PBEsol on HSE06 geometries gives a defect pair of substitutional B on the Si site and a vacancy on the N sublattice in beta-silicon nitride (P63/m) (charge +1, spin 1/2, on the N site with 3 Si at a mean 1.73 Å, about Cs symmetry, nucleus: N with 3 Si at 1.70 to 1.76 Å, 1.7 Å from the atom with the most spin) (remark: this charge is never the stable one) a ¹⁴N Fermi contact hyperfine constant of 12.5 MHz, a ¹⁴N anisotropic hyperfine constant b (A∥ = a + 2b) of 1.82 MHz, a ¹⁴N NQCC of -2.11 MHz and a Voronoi spin population of the atom of 0.038 electrons.